ordered Cd0.75Zn0.25S0.25Te0.75 [Amm2]; HISS; theoretical bandgap energy: 1.17 eV